DFT results

| compound | symmetry | system | functional | remark | result |
|---|---|---|---|---|---|
| Hf2W2C3 | R-3m | - | PBE+rVV10L | doubtful: it includes the strain energy of another functional's geometry | ΔEf -0.26 eV/atom |
| ordered Zr0.2Ti0.8N | I4/m | -4.5% uniaxial strain along [100], other dimensions held | GFN1-xTB (tight binding) | - | E(ε) − E(0) 25.68 meV/atom; uniaxial normal stress (compression negative) -21.52 GPa |
| HfAg5Sn2 | Pmm2 | +2% biaxial strain in the (100) plane | r2SCAN | - | N(E) within ~0.2 eV of EF 0.354 states/eV per atom; E(ε) − E(0) 5.772 meV/atom; half-trace of the in-plane stress tensor (compression negative) 2.365 GPa |
| Hf3Cr2InGa5 | Pmmn | - | PBE | - | lattice constant a 5.397 Å; lattice parameter b 8.981 Å; cell length c 7.698 Å |
| SnReS3Te | P3m1 | - | PBE | doubtful: it includes the strain energy of another functional's geometry | ΔEf -0.08 eV/atom |
| BaPt2Se3 | P41212 | - | PBE | doubtful | hole effective mass (harmonic mean over directions) 2.346 m_e |
| Li4PCl | R-3m | - | PBEsol | doubtful | static dielectric constant κ 31.7 |
| ReMoO6 | - | sheet | PBE | doubtful | N(E) within ~0.2 eV of EF 0.208 states/eV per atom |
| Co2Ni2Cu | R-3m | -3% biaxial strain in the (0001) plane | PET-OMat-S (machine-learned potential) | - | average volume per atom 10.5 Å³/atom |
| rhombohedral antimony | R-3m | at 3 GPa | r2SCAN+SOC | doubtful | N(E) within ~0.2 eV of EF 0.111 states/eV per atom |
| Fe2CoNi | P4/mmm | - | EAM (force field) | - | Voigt–Reuss–Hill shear modulus 54.22 GPa; VRH Young's modulus 145.8 GPa; second-order elastic constant C11 177.3 GPa; second-order elastic constant C12 145.8 GPa; second-order elastic constant C13 146.4 GPa; second-order elastic constant C33 177.8 GPa |
| K2TaNbO6 | Pmm2 | - | HSE06@PBE | - | theoretical lowest direct bandgap 3.940 eV |
| NbW2MoTe8 | P-6m2 | - | r2SCAN+rVV10 | - | density 8.368 g/cm³; average nearest-neighbor distance ⟨dNN⟩ 2.742 Å; lattice constant a 3.575 Å; cell length c 28.27 Å; mean Te-site bond distance (CN = 3) 2.742 Å |
| Zn2Cd2Se3Te | Pmm2 | - | PBE | - | average volume per atom 28.0 Å³/atom |
| CuBiCl4 | Cmmm | - | PBE | without LO-TO splitting | top zone-centre optical mode 267 cm-1 |
| ordered Mo0.5W0.5S3 | P4mm | - | LDA | - | theoretical energy band gap 0.00 eV |